Computed values

formula	symmetry	theory	result
BaTeSe	Cc	r2SCAN+rVV10	conduction-band density-of-states effective mass 0.64 m₀; conduction-band effective DOS at room temperature 1.3e+19 per cm³; spacing of the two lowest CBs 0.14 eV; effective hole mass 1.3 m₀; hole density-of-states effective mass 3.9 m₀; effective density of states for holes at room temperature 2e+20 per cm³
cubic Co4HfNi	F-43m, cubic	DFT (r2SCAN)	L* 80; CIE 1976 a* coordinate 3; CIELAB b* (+ yellow, − blue) -2; colour coordinate C* (CIELAB) 3
rhombohedral MnTe2Zn	R3m, rhombohedral	r2SCAN+rVV10	highest spin moment in any atom-centred sphere 4.31 Bohr magnetons
tetragonal Ge2Hf3	P4/mbm, tetragonal	DFT (r2SCAN)	principal EFG component Vzz at the Ge site 7.02 ×10²¹ V/m²; asymmetry parameter η of the Ge EFG tensor 0.15; Ge NQCC (absolute value) 33.3 MHz; highest nuclear quadrupole resonance frequency of germanium 5.53 MHz